DD-RSH-CAM + a hydrogenic model with r²SCAN's band mass predicts that interstitial Cu in MgZn3Se4 (P-43m) (an ordered alloy) (remark: a lower state may be missing; less sure for a partly filled d or f shell; this method missed its lab check) has a transition level ε(+/0) measured from the VBM of 3.34 eV and a transition level ε(+/0) measured down from the CBM of 0.03 eV.

DFT (PBEsol) gives a single Zr adatom at an A step (with a square microfacet) of Os(0001) (remark: the same calculation in r2SCAN+rVV10 missed its lab check on metal adatoms) an atomic adsorption energy at the ascending step edge, relative to the free atom (negative if bound) of -9.113 eV.

r2SCAN meta-GGA gives one impact of a neutral 25 eV Cl atom on restructured a-Si3N4 with NH2 and NH (perpendicular impact, aimed 1.12 Å laterally from a N atom lying 4.2 Å beneath the top and 0.41 Å from a Si atom 5.2 Å beneath the top, 0 K slab) (remark: not checked against measurements; one trajectory, not a mean; a learned potential made the glass) a post-impact energy change, relaxed slab holding the Cl plus departed species at rest, referenced to the pristine slab plus free projectile of -1.19 eV.

r²SCAN on r²SCAN+rVV10 geometries predicts that a surface Ta atom (bonded to H and 3 N, and to 2 C and S of the adsorbate; 0.1 Å above the adsorbate-free surface's top heavy atom) beside reacted EtSH (split into C2H5 (on Ta), S (on Ta) and H (on Ta)) on bare θ-TaN(0001), ending in Ta (coverage = 1.12/nm2) (remark: the surface is metastable, as it has a lower form; other products may be lower) has an atoms-in-molecules (AIM) charge on Ta in the ground state of 1.14 e and a q_Bader(Ta) with the core hole (hole charge included) of 0.62 e.

optB88-vdW//rev-vdW-DF2 gives TiI4(ads) → TiI3(ads) + I(ads) on C54 TiSi2(111) (Si termination, CH3 precoverage 8.8 nm⁻²) (surface cell area 1.36 nm²) (remark: the same calculation in rev-vdW-DF2 missed its lab check on clean surfaces' barriers; the surface itself rearranges; the layer rearranges into a higher form than its reference, and a lower one may exist; may include a further rebuilding of the surface) an activation energy from the adsorbed reactant of 1.58 eV and an ETS − E(gas-phase reactant) of 0.78 eV.

DFT-LDA gives ZrO2 + 12.5 at.% Gd (cation basis), orthorhombic Pbca, antipolar, with 3.12% of O sites empty to balance the dopant charge (Zr28Gd4O62 SQS supercell, one configuration, matched to the polar phase's (111) plane at +2% biaxial strain, own lowest-energy orientation) (remark: not checked against measurements) a shortest edge length of the pseudo-cubic unit cell of 5.091 Å, an intermediate pseudo-cubic cell parameter of 5.144 Å and a long-axis lattice parameter of the pseudocubic cell of 5.244 Å.

r2SCAN meta-GGA gives Sn migration by the vacancy mechanism in Ag (Fm-3m) (path: the lowest for long-range travel, on Ag's site, paired with a vacancy of Ag) (remark: a rival form or path lies close; the same calculation in PBEsol missed its lab check) a migration volume (positive if pressure raises the barrier) of 3.2 Å³, a dE_m/dε for in-plane biaxial strain, (111) plane (ε > 0 in tension, min. over orientations) of -26 meV/%, a strain derivative of the migration barrier for biaxial strain in the (111) plane (tensile positive), maximum over orientations of -19 meV/%, a minimum strain derivative of the migration barrier over orientations, uniaxial stress along [100] (tensile strain positive) of -54 meV/% and a max. dE_m/dε over orientations (uniaxial stress ∥ [100], tensile ε > 0) of 23 meV/%.

HSE06 on r²SCAN geometries predicts that an O atom (bonded to 1 In and 3 Zn; 3.89 Å from the defect) at interstitial H (charge -1; as a hydroxyl; nearest metals Zn at 2.0 Å, Zn at 2.3 Å, Zn at 2.5 Å, Zn at 2.5 Å and Zn at 2.8 Å) in amorphous indium-zinc oxide (1:5 In:Zn) (remark: such values missed their lab check; a learned potential made the glass; it may ionize in a larger cell; metals trap two of the electrons, and in HSE06 such forms are almost never as stable as charge +1) has a ¹⁷O NMR quadrupolar coupling parameter C_Q of -2.55 MHz.

DFT (PBEsol) predicts that Ni_{i} migration in sinoite (Si2N2O) (path: the lowest for long-range travel along one line, charge +1) (remark: not checked against measurements) has an activation energy for migration of 0.25 eV.

transition-state theory on RPBE//r²SCAN+rVV10 gives the reaction Si2H6(g) + Cl* → SiH3* + SiH3Cl(g) (exchange with a surface group; the two bonds swap partners) at a surface Ge atom on Cl-covered Ge(001)-2×1 (2.56 nm² cell) (remark: not checked against measurements) a common logarithm of the barrier-crossing frequency per free site, in s⁻¹, from the gas at 1 Torr and 300 °C of -23.4, a common logarithm of the barrier-crossing frequency per free site, in s⁻¹, from the gas at 1 Torr and 400 °C of -19.6 and a common logarithm of the barrier-crossing frequency per free site, in s⁻¹, from the gas at 1 Torr and 500 °C of -16.9.

DFT (PBEsol) predicts that Sc on Al's site in a stack of amorphous Al2O3 between Mo(110) electrodes with 6.2 more O per nm² (2.4 Å from the electrode's outer plane at interface 1, at a site bonded to 5 O, 8.9×10¹³ per cm²) (remark: one site in one model) has a number of electrons the electrode gains from the defect, from Bader analysis of 0.04 and a Bader partial charge of Sc of 1.93 e.

r²SCAN+rVV10 gives the reaction O-Ta(NMe2)4* → O-Ta(NMe2)2(NMeCH2)* + HNMe2 (hydrogen transfer between ligands; following O-H* + Ta(NMe2)5 → O-Ta(NMe2)4* + HNMe2; the grafted Ta is bonded to one O of the surface) on α-cristobalite SiO2(101) with 4.9 single silanols per nm² (1.63 nm² cell) (remark: charges from the smooth valence density) a Bader charge QB (reacting Ta, TS) of 2.61 e, a Bader charge QB (reacting C, TS) of 0.05 e, a Bader charge QB (reacting H, TS) of 0.32 e and a Bader charge QB (reacting N, TS) of -1.26 e.

r²SCAN ΔSCF on r²SCAN+rVV10 geometries gives a C atom (in CH3; bonded to 3 H, and to 3 Cu of the surface) of reacted CdMe2 (split into CH3Cd (on Cu) and CH3 (on Cu)) on clean (111) surface of copper (coverage = 1.14/nm2) (remark: not checked against measurements; other products may be lower) a core-level C 1s binding-energy shift (relative to C bonded to 3 H and Cd in gaseous CdMe2, after adding the adsorbate-free surface's work function) of -0.91 eV, an initial-state part of the C 1s shift (relative to C bonded to 3 H and Cd in gaseous CdMe2, after adding the adsorbate-free surface's work function) of 1.97 eV and a final-state (screening) part of the C 1s shift (relative to C bonded to 3 H and Cd in gaseous CdMe2, after adding the adsorbate-free surface's work function) of -2.88 eV.

binary-encounter-Bethe (BEB) theory on G0W0 levels//ωB97X-D3(BJ) predicts that gaseous TiCl3(OiPr) (name: trichloro(isopropoxo)titanium) (remark: not checked against measurements) has a total ionisation cross section σ_ion for 12 eV electrons of 0.196 Å², a total ionisation cross section σ_ion for 15 eV electrons of 2.77 Å², a total ionisation cross section σ_ion for 20 eV electrons of 8.26 Å², a total ionisation cross section σ_ion for 30 eV electrons of 15.9 Å², a total ionisation cross section σ_ion for 50 eV electrons of 22.1 Å² and a total ionisation cross section σ_ion for 70 eV electrons of 23.5 Å².

r2SCAN meta-GGA gives a Ga atom (bonded to 4 O; 3.32 Å from the defect) at an O vacancy holding one H (charge +1; as H on metal; the missing O was bonded to 4 In; nearest metals In at 2.1 Å, In at 2.1 Å, In at 2.4 Å, In at 2.5 Å and Ga at 3.4 Å) in amorphous indium-gallium oxide (2:1 In:Ga) (remark: not checked against measurements; a learned potential made the glass; without the cell's charged background, about 0.2 eV higher per unit of positive charge; with the core hole its sign may differ) an initial-state Ga 1s core-level binding energy shift relative to the Ga average in the defect-free film of -0.14 eV and an initial-state chemical shift of the Ga 1s XPS binding energy from the same atom's defect-free value of 0.04 eV.

LC-ωPBE-D3(BJ)/SMD//B3LYP-D4 gives the aqueous cleavage of the Sn-N bond of Sn(OH)3-NHSn(OH)3 (a cluster model of the oxidised surface of a nitride of Sn) by water (3 further explicit waters, in pure water, hydrolysis) (remark: this method missed its lab check; the change with temperature is unreliable; the metal has fewer neighbors than in many solids, so may react far more easily than its film; the metal may hold too few waters; ωB97M-V's barriers on metals are below measured ones; forms with a further bridge, which can be much lower, were left out) a per-bond log10 TST rate (rate in s⁻¹) in water alone at T = 80 °C of 2.2 and a per-bond log10 TST rate (rate in s⁻¹) in water alone at T = 160 °C of 4.0.

PBEsol on HSE06 geometries gives Ta on Ga's site in β-Ga2O3 (C2/m) (charge +1, spin 1/2, on the Ga site with 6 O at a mean 2.00 Å, about Cs symmetry, nucleus: O with 4 Ga at 1.87 to 2.09 Å, 3.66 Å from the atom with the most spin, mean of 2 alike) (remark: sensitive to the k-mesh) a ¹⁷O isotropic hyperfine coupling constant of -21.3 MHz, an anisotropic ¹⁷O hyperfine coupling constant b (A∥ = a + 2b) of -0.56 MHz, a nuclear quadrupole coupling constant of ¹⁷O of -2.28 MHz and a net unpaired spin inside the atomic Voronoi polyhedron of 0.007 electrons.

harmonic transition-state theory on RPBE//rev-vdW-DF2 gives the fragmentation of adsorbed Hf(N(CH3)2)3 into surface-bound Hf(N(CH3)2)2 and N(CH3)2 species on the (100) face of HfN terminated by hafnium and nitrogen a log₁₀ of the forward rate constant kf (s⁻¹) at 200 °C of 3.7, a log₁₀ of the forward rate constant kf (s⁻¹) at 300 °C of 5.4, a log₁₀ of the forward rate constant kf (s⁻¹) at 400 °C of 6.6 and a base-10 logarithm of the per-site reverse rate constant in s⁻¹ at 300 °C and unit coverages of 5.4.

r²SCAN-D4/SMD//B3LYP-D4 gives the aqueous cleavage of the Si-C bond of Si(OH)3-C6H5 (a cluster model of a low-k film, as made or after a plasma) by water (3 further explicit waters, in pure water, direct path with no adduct) (remark: this method missed its lab check) a complexation free energy at 25 °C (reactant complex minus separated reactants) of 2.2 kJ/mol, a Gibbs energy barrier ΔG‡ from separated reactants, Si-O forming and Si-C breaking with 4 H transfers, 25 °C of 142.5 kJ/mol and a free energy of the product complex with respect to the isolated reactants at 25 °C of -87.0 kJ/mol.

rev-vdW-DF2 with HSE06 band edges gives Cr_{i} in cubic ordered ZnSe0.25S0.75 (P-43m, No. 215) (ordered alloy, chemical potentials referenced to the elemental phases) (remark: a lower state may be missing; not checked against measurements) an energy of defect formation with the Fermi level at the gap centre of 2.41 eV and a ground-state defect charge for EF − EV = Eg/2 of 1 e.

r2SCAN meta-GGA gives an O atom (bonded to 2 In and 1 Ga; 2.82 Å from the defect) at an O vacancy (charge 0; the missing O was bonded to 1 In and 2 Ga; nearest metals In at 1.7 Å, Ga at 1.8 Å, Ga at 2.8 Å, Ga at 3.1 Å and In at 3.3 Å) in amorphous In-Ga oxide (In:Ga = 1:2) (remark: such values missed their lab check; a learned potential made the glass; includes a lasting rearrangement of the glass) a ¹⁷O NMR quadrupolar coupling parameter C_Q of 6.31 MHz and a quadrupolar asymmetry parameter ηQ of 0.42.

RPBE//rev-vdW-DF2 predicts that the reaction Ni(NO)* → Ni* + NO* on Ni/Si-terminated NiSi(010) (axes b < a < c) has an activation energy from the adsorbed reactant of 0.41 eV.

HSE06 hybrid DFT predicts that Ni on Ti's site in tetragonal SrTiO3 (I4/mcm) (net spin 1 μB at charge -1 and 2 μB at charge -2) (remark: one charge is never the lowest (negative U); depends on the cell's size; may include a distortion of the host itself) has a transition level ε(-/2-) measured from the VBM of 0.88 eV and a transition level ε(-/2-) measured down from the CBM of 2.48 eV.

ωB97M-V//r²SCAN+rVV10 predicts that the reaction In* + CH3CN(g) → In(CH3CN)* at a top In atom (originally bonded to 6 F) on InF3 (01-12) (1.17 nm² surface cell) (remark: not checked against measurements) has an energy change on ligand uptake of -0.82 eV.